According to HSE06 ΔSCF on r²SCAN+rVV10 geometries, an N atom (in C6H18HfN3; bonded to 2 C and Hf; one of 3 alike) of the adsorbed product of the step S-H* + Hf(NMe2)4 → S-Hf(NMe2)3* + HNMe2 on zinc-blende ZnS(110), with one H2S for each top Zn, a third of them split into SH and H (coverage 0.82 per nm²) (remark: its lab check passed, but had no case like this; the surface is metastable, as it has a lower form; the product may have lower forms) has a N 1s core-level binding energy (CLBE, from the surface's pre-adsorption vacuum level, aligned to one measured peak) of 402.30 eV.
At the r²SCAN ΔSCF on r²SCAN+rVV10 geometries level, an N atom (in AlClH2N; bonded to 2 H and Al; accepting 2 H bonds from N, donating an H bond to N) of the adsorbed product of the step N-AlMeCl* + NH3 → N-AlCl(NH2)* + CH4 (earlier: AlMe2Cl monomer binds at N-H and loses Me as CH4) on AlN(10-10), with one NH2 on each top Al and one H on each top N (coverage 1.08 per nm²) (remark: its lab check passed, but had no case like this; the product may have lower forms) shows a N 1s core-level binding energy (CLBE, from the surface's pre-adsorption vacuum level, aligned to one measured peak) of 401.85 eV, a ΔBE(N 1s) vs. the substrate peak of 0.98 eV, an initial-state contribution to the substrate-referenced nitrogen 1s binding-energy shift of -0.12 eV and a screening component of the substrate-referenced nitrogen 1s binding-energy shift of 1.10 eV.
According to RPBE ΔSCF on r²SCAN+rVV10 geometries, an N atom (bonded to 2 C and Sn, and to Ru of the surface; one of 2 alike) of intact adsorbed Sn(NMe2)4 on (2×2)-O/Ru(0001) (0.25 ML, hcp hollow) (at a coverage of 0.99/nm²) (remark: its lab check passed, but had no case like this; at best metastable, as a reacted form is lower; a bond of the surface opens) has a N 1s BE (vs. EF, one-point calibration to experiment) of 397.41 eV.
At the RPBE ΔSCF on r²SCAN+rVV10 geometries level, an N atom (in C4H13NSi2; bonded to H and 2 Si, and to Rh of the surface) of reacted SiMe3(NHSiMe3) (split into C4H13NSi2 (on Rh) and 2 × CH3 (on Rh)) on bare Rh(111) surface (at a coverage of 1.01/nm²) (remark: its lab check passed, but had no case like this; other products may be lower) shows a N 1s BE (vs. EF, one-point calibration to experiment) of 398.07 eV.